- InGeBi (Cm): DFT (PBEsol) (remark: without LO-TO splitting) highest-frequency Γ mode without LO–TO splitting 156 cm-1
- CoAuCu4 (Pmmm): PET-OMat-S (machine-learned potential) (remark: without LO-TO splitting) highest-frequency Γ mode without LO–TO splitting 241 cm-1
- Sc3PbO (Pm-3m): HSE06 hybrid DFT (remark: without LO-TO splitting) highest-frequency Γ mode without LO–TO splitting 411 cm-1
- W5TiN6 (P3m1): MACE-MPA-0 (machine-learned potential) (remark: without LO-TO splitting) highest-frequency Γ mode without LO–TO splitting 608 cm-1
- Y3P2 (R-3m): HSE06 hybrid DFT (remark: without LO-TO splitting) highest-frequency Γ mode without LO–TO splitting 310 cm-1
- ScMn2Ge4 (I4/mmm): DFT (PBEsol) (remark: without LO-TO splitting) highest-frequency Γ mode without LO–TO splitting 267 cm-1
- TaCuTe2 (P21/m): PET-OMat-S (machine-learned potential) (remark: without LO-TO splitting) highest-frequency Γ mode without LO–TO splitting 208 cm-1
- CaAlCl5 (C2/c): MACE-MPA-0 (machine-learned potential) (remark: without LO-TO splitting) highest-frequency Γ mode without LO–TO splitting 375 cm-1
- NiAl2 (Fm-3m), on the lattice of NiSi2: DFT (PBEsol) (remark: without LO-TO splitting) highest-frequency Γ mode without LO–TO splitting 391 cm-1
- PbZn4SSe4 (I-4m2): PET-OMat-S (machine-learned potential) (remark: without LO-TO splitting) highest-frequency Γ mode without LO–TO splitting 276 cm-1
- La2CoLiC (P4/mmm): DFT (PBEsol) (remark: without LO-TO splitting) highest-frequency Γ mode without LO–TO splitting 730 cm-1
- In2GaAlSb4 (P3m1): DFT (PBEsol) (remark: without LO-TO splitting) highest-frequency Γ mode without LO–TO splitting 307 cm-1
- zinc metasilicate (ZnSiO3) (Ibam), +2% uniaxial strain along [001], other dimensions held: DFT (PBEsol) (remark: without LO-TO splitting) highest-frequency Γ mode without LO–TO splitting 1044 cm-1
- Si2GeSn (Pmm2), +4.5% biaxial strain in the (001) plane: DFT-LDA (remark: without LO-TO splitting) highest-frequency Γ mode without LO–TO splitting 402 cm-1
- Ti4N2O5 (I4cm): DFT (PBEsol) (remark: without LO-TO splitting) highest-frequency Γ mode without LO–TO splitting 769 cm-1
- C24H10F24N10Co2 (P-1): r2SCAN+rVV10 (remark: without LO-TO splitting) highest-frequency Γ mode without LO–TO splitting 3290 cm-1
- Zr3VC3N (R3m): PET-MAD-S 1.6 (machine-learned potential) (remark: without LO-TO splitting) highest-frequency Γ mode without LO–TO splitting 679 cm-1
- MgAu5Ag2 (I4/mmm): PET-OMAD-S (machine-learned potential) (remark: without LO-TO splitting) highest-frequency Γ mode without LO–TO splitting 228 cm-1
- WMoS3Se, freestanding sheet, +1% uniaxial strain in its plane, at right angles to a shortest lattice vector: GFN1-xTB (tight binding) (remark: without LO-TO splitting) highest-frequency Γ mode without LO–TO splitting 417 cm-1
- Cd3PbTe4 (Pm-3m): PET-MAD-S 1.6 (machine-learned potential) (remark: without LO-TO splitting) highest-frequency Γ mode without LO–TO splitting 110 cm-1
- LiAgIn2Sn2Se8 (Imm2): PET-OMAD-S (machine-learned potential) (remark: without LO-TO splitting) highest-frequency Γ mode without LO–TO splitting 346 cm-1
- Zr2Cu2GeSiSb2 (P-4m2): DFT (PBEsol) (remark: without LO-TO splitting) highest-frequency Γ mode without LO–TO splitting 295 cm-1
- AgCa2GaTe4 (I-42m): MACE-MPA-0 (machine-learned potential) (remark: without LO-TO splitting) highest-frequency Γ mode without LO–TO splitting 179 cm-1
- TiRuRhTl (F-43m): PET-OMat-S (machine-learned potential) (remark: without LO-TO splitting) highest-frequency Γ mode without LO–TO splitting 182 cm-1